First-principles data

As<sub>2</sub>GaIn<sub>5</sub>N<sub>4</sub> [P1, triclinic], P<sub>As</sub> (next to 1 Ga and 3 In), sublattice concentration 1/4 by SG4 => D(E) averaged from about 0.4 eV below to about 0.4 eV above E<sub>F</sub> 0.070 states/eV per atom
Al<sub>2</sub>Pd<sub>5</sub> [C2/c, monoclinic] by BEEF-vdW => D(E) averaged from about 0.4 eV below to about 0.4 eV above E<sub>F</sub> 0.387 states/eV per atom